At the r2SCAN on HSE06 geometries level, the N_O-Sc_Hf complex in ferroelectric orthorhombic HfO2 (charge +1, spin 1/2, on the O site with 3 Hf at a mean 2.10 Å, about C1 symmetry, nucleus: O with 4 Hf at 2.12 to 2.29 Å, 2.5 Å from the atom with the most spin) (remark: the electron may be partly the host's own) shows an oxygen-17 quadrupole coupling constant (QCC) of -1.49 MHz and a N↑ − N↓ in the atom's Voronoi cell of 0.017 electrons.
According to r2SCAN on HSE06 geometries, Sc_Al in sapphire (Al2O3) (charge -1, spin 1/2, about C1 symmetry, nucleus: O with 4 Al at 1.85 to 1.97 Å, 3.32 Å from the atom with the most spin, mean of 2 alike) has an oxygen-17 quadrupole coupling constant (QCC) of 2.21 MHz and a N↑ − N↓ in the atom's Voronoi cell of 0.023 electrons.